First-principles data

PET-OMAD-S (machine-learned potential) run on HgPbSe₂ (P3m1) finished: bulk modulus B = 44 GPa
r²SCAN+rVV10 run on HfSn₃S₃Se₅ (P3m1), ε_biax = +1% in the (0001) plane finished: relative change in the (0001) interplanar spacing = -0.800 %
r2SCAN run on Mn₃Fe₅ (I4/mmm) finished: transverse acoustic velocity v_T in polycrystalline form = 3.377 km/s, Debye temperature (elastic) = 490.9 K
PET-OMat-S (machine-learned potential) run on Co₁₂Mo₂WTa (P6̄m2) finished: bulk modulus B = 234 GPa
SCAN+rVV10 run on GaAgS₂ (P3m1) (remark: doubtful: the cells may differ in a second way, such as a distortion that only some of them made, so their differences needn't come from the stated change) finished: CBM effective mass = 0.32 mₑ
PBEsol run on Y2Ga2Se (R-3m), +3% biaxial strain in the (0001) plane finished: calculated band gap = 0.0 eV
r2SCAN run on InYC₃N₆ (Cm) finished: threshold energy for strong absorption (10 per micrometer) = 3.472 eV, power reflection coefficient at 589 nm = 16.07 %, n at 589 nm = 2.338, extinction coefficient at 589 nm = 0.000, n at 193 nm = 2.328, extinction coefficient at 193 nm = 1.406
GAM run on AuGaGeSe4 (I-4) finished: ΔH_f = -0.3 eV per atom
GAM run on In5Sn2 (C2/m) finished: ΔH_f = 0.0 eV per atom
CHGNet 0.3.0 (machine-learned potential) run on Ni₆FeHf (P4/mmm) finished: volume = 12 Å3/atom
PBEsol run on HfZrO2Se2 (Pmm2), at 6 GPa finished: lowest zone-centre optic mode frequency (negative when imaginary) = 53.84 cm-1
MACE-MPA-0 (machine-learned potential) run on Cu₃AsSeS₃ (Amm2) finished: bulk modulus B = 60 GPa